Calculated properties

Calculations on GeHfO6Si (space group P2) with PBE yield a ρ_calc of 3.707 g/cc, a mean NN distance of 1.715 Å, a unit-cell parameter a of 5.387 Å, a unit cell dimension b of 6.173 Å, a unit-cell parameter c of 5.686 Å and a cell angle beta (conventional cell) of 117.3 °.
With LDA, we obtain for GeHfO4 (space group I-4m2) (at the lattice parameters of HfSiO4) a lowest zone-center optical phonon frequency (negative if imaginary) of 144.8 1/cm, a mean electronic dielectric constant ε_∞ of 4.055, a n_∞ (orientational average) of 2.014 and a birefringence (n_e − n_o) of 0.010.
Calculations on Cd2Hg2SeTe3 (space group R3m) ((0001)-plane biaxial strain: -0.75%) with PET-MAD-S 1.6+D3(BJ) (machine-learned potential) yield a volume of 32.9 Å^3/atom.
With PBE0, we obtain for AlInPSb (space group R3m) (uniaxially strained by -1% along [11-20]) a calculated E_g (direct) of 1.206 eV.
Calculations on ZrSe3 (space group P21/m) (+0.75% uniaxial strain along [100]) with rev-vdW-DF2 yield a ΔE vs. the undeformed cell of 0.291 meV per atom and a uniaxial stress (tension positive) of 0.678 GPa.
Calculations on Mn6Nb4NiTa2 (space group R-3m) with PBE yield a magnetic moment per atom of 0.00 Bohr magnetons per atom.
Calculations on a sheet of SnGeSeTe (+1.6% uniaxial strain in its plane, at right angles to a shortest lattice vector) with PBE+D3(BJ) yield a ΔE vs. the undeformed cell of 0.544 meV per atom and a uniaxial stress (tension positive) of 0.212 N/m.
Calculations on CrO2 (space group Pnma) (spins alternating (010) planes) with PBEsol yield a ρ_calc of 4.592 g/cc and a mean NN distance of 1.845 Å. Experiment gives CrO2 (P42/mnm) a density of 4.9 g/cm³.
With SCAN, we obtain for InSc2 (space group P6_3/mmc) an average DOS within approximately ±0.2 eV of the Fermi level of 1.375 states/eV per atom.
Calculations on ordered TlCl0.5Br0.5 (space group P4/mmm) with PBE yield a volume of 31.4 Å^3/atom.
Calculations on H2O (space group P4_2nm) with rSCAN yield an effective mass of electrons of 0.44 m_e.
With revTPSS, we obtain for rock-salt HfN (space group Fm-3m) an average DOS within approximately ±0.2 eV of the Fermi level of 0.303 states/eV per atom and an avg. Fermi velocity v_F of 10.91 10⁵ m/s.
Calculations on O6Sr2TaTi (space group P4/mmm) (uniaxially strained by +3% along [100], zero transverse strain) with PBE yield an average DOS within approximately ±0.2 eV of the Fermi level of 0.235 states/eV per atom, a ΔE vs. the undeformed cell of 11.00 meV per atom and a uniaxial stress (tension positive) of 8.943 GPa.
Calculations on PtS4Ti (space group C2/m) (at the lattice parameters of ZrPtS4) with LDA (remark: doubtful: the gap is so narrow that the bands may be crossed or inverted) yield a calculated E_g (direct) of 0.475 eV.
With PBEsol, we obtain for KMgYN2 (space group P-4m2) (at 1 GPa) a low-frequency dielectric constant of 11.6.
With r2SCAN+D3(BJ), we obtain for Mo4Se3S5 (space group Cm) (-3.6% biaxial strain in the (100) plane) a unit-cell parameter a of 26.18 Å, a unit cell dimension b of 3.102 Å, a unit-cell parameter c of 5.365 Å, a ρ_calc of 6.072 g/cc, a mean NN distance of 2.406 Å and a smallest first-neighbour distance of molybdenum of 2.369 Å.